First-principles data

When the reaction [C4H9S]* + Mo(NtBu)2(NMe2)2 → NMe2* + [C4H9S]Mo(NtBu)2(NMe2) (Mo(NtBu)2(NMe2)2 = bis(tert-butylimido)bis(dimethylamido)molybdenum) at a full inhibitor layer of butanethiol (bound by BuSH → C4H9S* + ½ H2; 5.9 per nm²), less one molecule per cell, on bare Mo(110) (1.54 nm² cell, gas at 10 Pa) is calculated with transition-state theory on optB88-vdW//r2SCAN+rVV10 (remark: not checked against measurements; an inhibitor lifts off the surface, over an unknown barrier; from a constrained structure, not a true saddle; its electronic state is in doubt; with estimated vibrations), the log10 of the forward rate constant from the adsorbed state (s⁻¹) at 250 °C is -47.6. When bis(cyclopentadienyl)cobalt adsorbed on a full inhibitor layer of (dimethylamino)trimethylsilane (bound by SiMe3(NMe2) + H* → SiC3H9* + C2H7N; 2.8 per nm²), less one molecule per cell, on a-SiO2 slab with 4.1 surface OH per nm² (10 Pa gas pressure, 1.45 nm² cell) is calculated with transition-state theory on rev-vdW-DF2//r2SCAN+rVV10 (remark: not checked against measurements; one patch of a glass that a learned potential made; the slab has a lower form; with estimated vibrations), the log10 θ_mol,eq (fractional, non-reactive) at 250 °C is -6.5. We ran optB88-vdW//rev-vdW-DF2 on the H2O* + F* → HF* + OH* step on the (111) surface of Ir (remark: the same calculation in rev-vdW-DF2 missed its lab check; the saddle is only one stage's, and another may be higher; DFT didn't follow the whole path; the top lies below the separated reactants or products) and found that its reaction barrier referenced to the separately adsorbed reactants is 0.31 eV. When a Zn atom (bonded to 4 O; 4.00 Å from the defect) at an O vacancy holding two H (charge 0; as two H on metals; the missing O was bonded to 2 Ga and 1 Zn; nearest metals Ga at 1.8 Å, Zn at 2.0 Å, Zn at 2.5 Å, Zn at 2.6 Å and Zn at 3.5 Å) in amorphous Ga-Zn oxide (Ga:Zn = 1:2) is calculated with HSE06 on r2SCAN geometries (remark: such values missed their lab check; a learned potential made the glass; includes a lasting rearrangement of the glass), the ⁶⁷Zn quadrupolar coupling constant C_Q is 21.6 MHz. When substitutional magnesium (Mg_Ga) near the interface in an amorphous Al2O3-on-InGaZnO4 stack, both layers amorphous (within non-crystalline InGaZnO4, 2.3 Å from interface no. 1) is calculated with HSE (remark: one site in one model; shallow levels aren't counted; includes a wider rearrangement of the stack), the lowest-formation-energy charge state with the Fermi level at the valence band edge of amorphous InGaZnO4 is 1 e and the thermodynamically stable charge state for EF at the a-InGaZnO4 CBM is -1 e. We ran ωB97M-V/SMD//B3LYP-D4 on the formation of SiH(OH)(SiH3)2 and H2 from H2O and SiH2(SiH3)2 in aqueous solution (undissociated species, c = 1 mol/L, pure H2O as implicit solvent only) (remark: checked against only a few measurements) and found that its ΔG_rxn at 25 °C is -41.3 kJ mol⁻¹ and its electronic reaction energy ΔE is -28.4 kJ mol⁻¹. When an adlayer of atomic O on Sc/Si-terminated ScSi(010) (axes c < a < b) (1.16 nm² cell) is calculated with rev-vdW-DF2 (remark: not checked against measurements; the surface itself rearranges), the average formation energy per adsorbed species at 13.8 per square nanometre, relative to O2 in the gas phase is -4.31 eV. We ran HSE on V_O + H near the interface of a-HfO2 on a-In3GaZn2O8 (within non-crystalline HfO2, 2.0 Å from interface no. 1) (remark: one site in one model; a lower structure may be missing; the passivant doesn't stay bonded at the defect; its depth differs with its charge; not checked against measurements) and found that its energy to release H to an interstitial site 5.6 Å into amorphous HfO2, Fermi level at the VBM of amorphous In3GaZn2O8 is 0.20 eV, its Eb (positive if bound) vs. interstitial H 5.6 Å into amorphous HfO2, EF at mid-gap of amorphous In3GaZn2O8 is 0.20 eV and its Eb (positive if bound) vs. interstitial H 5.6 Å into amorphous HfO2, EF at the conduction band minimum of amorphous In3GaZn2O8 is 0.20 eV. We ran transition-state theory on rev-vdW-DF2//r2SCAN+rVV10 on tetrakis(dimethylamido)hafnium adsorbed on a full inhibitor layer of bis(dimethylamino)dimethylsilane (bound by SiMe2(NMe2)2 + H* → SiC4H12N* + C2H7N; 1.4 per nm²), less one molecule per cell, on Cu2O(100) with 5.6 bridging OH per nm² (a model of copper's native oxide) (1.43 nm² cell, gas at 10 Pa) (remark: not checked against measurements; with estimated vibrations) and found that its log10 θ_mol,eq (fractional, non-reactive) at 250 °C is -7.6. We ran r²SCAN on a boron–aluminum defect pair (B_Si–Al_Si) in zinc-blende SiC (3C polytype, charge 0, Cs symmetry, atom: the defect's B, with 3 C as neighbours) and found that its largest eigenvalue of the on-site force-constant matrix (all other atoms held fixed) is 21.7 eV/Å², its second-largest eigenvalue of the single-atom Hessian (all other atoms frozen) is 20.0 eV/Å² and its smallest eigenvalue of the on-site force-constant matrix with all other atoms held fixed is 10.1 eV/Å². When the intermediate in the aqueous cleavage of the Si-O bond of SiH2(OH)-OSiH3 (a cluster model of hydrogen silsesquioxane) by water (3 further explicit waters, in pure water, associative path; at this point: adduct) is calculated with B3LYP-D4/C-PCM, the Si–O_LG distance (LG: leaving group) is 1.842 Å. When vacancy-mediated copper diffusion in Ti2CN [I41/amd] (ordered-alloy cell, substitutional defect at Ti as a complex with a Ti monovacancy) is calculated with PBEsol on r2SCAN geometries (remark: not checked against measurements; activation energies built on it missed their lab check), the migration energy for three-dimensional diffusion is 3.50 eV and the highest transition-state energy among the impurity hops, referenced to the ground-state impurity–vacancy complex is 0.79 eV. When the surface reaction NH3_ads + O_ads → NH2_ads + OH_ads on Si-terminated tetragonal MoSi2(112) is calculated with harmonic transition-state theory on RPBE//rev-vdW-DF2 (remark: the surface itself rearranges; the barrier may be too low, as DFT didn't follow the whole path), the base-10 logarithm of the per-site reverse rate constant in s⁻¹ at 300 °C and unit coverages is 2.8. We ran RPBE on rescaled r2SCAN geometries on interstitial C in CoSi [P213] (most stable site, C taken from diamond) (remark: not checked against measurements) and found that its solution energy without ZPE correction is 4.00 eV. When the short-circuited W(110)/Pca2_1-Hf0.5Zr0.5O2(001)/W(110) heterostructure (8 cation planes thick, ordered alloy, bcc W strained to fit the film, abrupt single-domain model, polarization counted from cubic fluorite, with Y in place of all the outermost cations and 1/2 O removed for each outermost cation at its top interface, at the bottom electrode) is calculated with PBEsol with a finer k-mesh on r2SCAN+rVV10 geometries (remark: the same calculation in r2SCAN+rVV10 missed its lab check; includes any change in the interface's bonding), the n-type SBH difference between polarization states (away from minus toward the electrode) is -0.45 eV. When the gas-phase ion-pair formation e⁻ + YHEt2 → YHEt⁺ (rearranged) + C2H5⁻ + e⁻ is calculated with ωB97M-V//ωB97X-D3(BJ) (remark: not checked against measurements), the 0 K thermochemical limit for the reaction is 8.60 eV. When D022 Al3Ti [I4/mmm] is calculated with optB88-vdW//rev-vdW-DF2 in VASP, the formation energy per atom is -0.40 eV atom⁻¹. In experiments on it, the formation enthalpy is -146.4 kJ/mol (DO22, 298 K). We ran LC-ωPBE-D3(BJ)/SMD//B3LYP-D4 on the aqueous cleavage of the Si-O bond of SiF3-OAs(OH)2 (a cluster model of arsenic-doped oxide) by water (helped by H3PO4) (3 further explicit waters, etchant at 1 mol/L, associative path) (remark: this method missed its lab check) and found that its G_rel of the reactant complex (RC) at 25 °C, with the infinitely separated reactants set to zero is 20.9 kJ mol⁻¹, its first transition-state free energy referenced to the reactants at infinite separation (silicon–oxygen bond formation, 25 °C) is 26.1 kJ mol⁻¹, its relative free energy ΔG of the adduct IM1 at 25 °C (separated reactants taken as zero) is 12.5 kJ mol⁻¹, its relative free energy of the second transition structure (H transfer) at 25 °C, with the sum of the isolated reactants set to zero is 29.7 kJ mol⁻¹, its second-intermediate free energy referenced to the free reactants (adduct, 25 °C) is 5.4 kJ mol⁻¹ and its ΔG(separated reactants → H-transfer TS3) at 25 °C is 27.7 kJ mol⁻¹. When an O atom (bonded to 4 In; 3.69 Å from the defect) at an O vacancy (charge 0; the missing O was bonded to 3 In; nearest metals In at 1.5 Å, In at 1.8 Å, In at 3.0 Å, In at 3.6 Å and In at 3.7 Å) in In2O3 in the amorphous state is calculated with r²SCAN (remark: not checked against measurements; a learned potential made the glass; with the core hole its sign may differ), the initial-state contribution to the O 1s binding energy shift from the average over O atoms in the defect-free film is -0.10 eV and the change in the atom's initial-state O 1s binding energy on introducing the defect is -0.05 eV. When the gas-phase dissociative electron attachment e⁻ + Zn(dmae) → Zn + dmae⁻ (dmae: 2-dimethylaminoethoxo) is calculated with r2SCAN-D4//ωB97X-D3(BJ) (remark: not checked against measurements), the 0 K thermochemical limit for the reaction is 0.08 eV. When a surface Ni atom (bonded to H and 4 Si; 0.1 Å above the adsorbate-free surface's top heavy atom; one of 2 alike) beside reacted SiH(NMe2)3 (split into C6H18N3Si (on Si) and H (on Ni)) on bare, unpassivated NiSi(010) (space group No. 62, Pnma setting, b shortest) (coverage 0.89 × 10¹⁴ cm⁻²) is calculated with RPBE ΔSCF on r2SCAN+rVV10 geometries (remark: its lab check passed, but had no case like this; the thin slab distorts; the surface is metastable, as it has a lower form; its calibration, in a metal, may not carry over; other products may be lower), the binding energy Eb of the nickel 2p3/2 level with respect to the Fermi energy after calibration to one experimental line is 853.06 eV. We ran PBE0-D3(BJ)/SMD//B3LYP-D4 on the Si–C bond-breaking reaction of Si(OH)2F-CH2SiH3 (a cluster modeling SiC or SiCO) with HF2⁻ in water (extra explicit waters: 3, etchant: 1 M, mechanism: associative) (remark: this method missed its lab check) and found that its G_rel of the reactant complex (RC) at 25 °C, with the infinitely separated reactants set to zero is 6.1 kJ mol⁻¹, its ΔG‡(TS1) vs. separated reactants (Si–F formation + H transfer, 25 °C) is 69.2 kJ mol⁻¹, its ΔG(separated reactants → intermediate adduct) at 25 °C is 27.7 kJ mol⁻¹, its Gibbs free energy of TS2 (Si–C bond cleavage with H transfer) relative to the separated reactants at 25 °C is 140.6 kJ mol⁻¹ and its free energy of the product complex with respect to the isolated reactants at 25 °C is -78.6 kJ mol⁻¹. When a surface Ga atom (bonded to 4 O, and to N of the adsorbate; 1.0 Å below the adsorbate-free surface's top heavy atom) beside intact adsorbed SiH3(NMe2) on amorphous InGaZnO4 surface with OH at an areal density of 6.9 nm⁻² (coverage 0.86 × 10¹⁴ cm⁻²) is calculated with r2SCAN+rVV10 (remark: one small patch, and a learned potential made the glass; the surface is metastable, as it has a lower form; partly dissociated, with a bond stretched by over 18%), the shortest Ga-O bond distance is 1.84 Å, the longest Ga-O bond distance is 2.11 Å and the length of the Ga-N bond to the adsorbed species is 1.95 Å. When the gas-phase ion-pair formation e⁻ + ReO(NH2) → ReO⁺ + NH2⁻ + e⁻ is calculated with B2GP-PLYP-D3(BJ)//ωB97X-D3(BJ) (remark: not checked against measurements; a ground state's spin is unsure), the 0 K thermochemical limit for the reaction is 12.38 eV. When the reaction Si-H + CH3OH → Si-OCH3 + H2 of one molecule with one Si-H bond in a-SiCN:H with 39 at.% H (modeled as Si36N22C28H54) (at one 1.49 Å Si–H bond selected for a low transition-state energy, attacked Si coordinated by 1 H, 2 N and 1 C, leaving H by 1 Si) is calculated with rev-vdW-DF2 on r2SCAN+rVV10 geometries (remark: not checked against measurements; the glass is a bond-switching model), the encounter complex energy relative to the infinitely separated molecule and glass is -0.58 eV. We ran RPBE on rescaled rev-vdW-DF2 geometries on a single N-for-Ti substitution 1.0 Å deep in the Si-terminated C49-TiSi2(021) slab (axes a < c < b, N relaxes off the site) (remark: the same calculation in rev-vdW-DF2 missed its lab check on pure metals; the real surface would probably be partly covered by its own adatoms; metastable, as a structure with a displaced host atom lies lower) and found that its substitution energy E_sub with NH3 gas minus 3/2 H2 as the N reservoir and solid Ti as the Ti reservoir is 2.73 eV and its energy of segregation from the corresponding site 4.5 Å deep to this site (negative if favorable) is -1.35 eV. When the gas-phase reaction Al(OtBu)3 + H2S → Al(OtBu)2(SH) + tBuOH is calculated with transition-state theory on r2SCAN-D4//PBE0-D3(BJ) (remark: not checked against measurements; the saddle lies below the separated products; the reactants first form a complex; the barrier from the reactants' complex may be much higher), the log10(k′/s⁻¹), with k′ the pseudo-first-order rate constant at 100 Pa co-reactant and 200 °C is 6.1, the log10(k′/s⁻¹), with k′ the pseudo-first-order rate constant at 100 Pa co-reactant and 300 °C is 5.7 and the log10(k′/s⁻¹), with k′ the pseudo-first-order rate constant at 100 Pa co-reactant and 400 °C is 5.2. When an In atom (bonded to 6 O; 3.09 Å from the defect) at an O vacancy holding two H (charge +2; as one H on metal and a hydroxyl; the missing O was bonded to 3 In; nearest metals In at 1.8 Å, In at 2.5 Å, In at 2.7 Å, Zn at 3.3 Å and In at 3.5 Å) in amorphous multicomponent oxide with In, Ga and Zn cations in a mole ratio of 3:1:1 is calculated with LAK on r2SCAN geometries (remark: such values missed their lab check, which had only other elements; a learned potential made the glass), the ¹¹⁵In quadrupolar coupling constant C_Q is 262 MHz. We ran rev-vdW-DF2//r2SCAN+rVV10 on the reaction SnH3* + H* → SnH2* + H2(g) (elimination from an adsorbed fragment; the group's H leaves with the other site's H) at neighbouring atoms of two dimers in one row (Ge-SnH3 and Ge-H) on 2×1-reconstructed Si(001), otherwise H-terminated (surface cell area 2.36 nm²) (remark: not checked against measurements; the path's product lies well above the lowest) and found that its net reaction energy to the desorbed, separated products is 1.61 eV. We ran r2SCAN with semicore states on an O atom (bonded to 1 In, 2 Ga and 1 Zn at 1.87 to 2.30 Å) in amorphous multicomponent oxide with In, Ga and Zn cations in a mole ratio of 2:2:1 (sample 3, generated by quenching, no defect introduced) (remark: such values missed their lab check; a learned potential made the glass) and found that its ¹⁷O QCC (C_Q) is -2.64 MHz. When randomly located aluminum vacancy defects (V_Al) in AlZr [Cmcm] (6.2 defects per 100 lattice sites, i.e. 12% of the Al sublattice) is calculated with r2SCAN on PBEsol geometries (remark: run without spin, though such a defect may be magnetic), the estimated relative weight of Zr states in the Fermi-level PDOS is 93 % and the estimated relative weight of Al states in the Fermi-level PDOS is 7 %. We ran DFT-LDA on Ca/Ti co-substituted wurtzite AlN with cation-site fractions of 8.33% Ca and 8.33% Ti (single-domain (0001) epitaxial film, -1% biaxial strain, alloy modeled by one Al40Ca4Ti4N48 SQS) (remark: not checked against measurements) and found that its second-order elastic constant C11 is 343 GPa, its second-order elastic constant C12 is 155 GPa, its second-order elastic constant C13 is 126 GPa, its second-order elastic constant C33 is 309 GPa and its second-order elastic constant C44 is 93 GPa.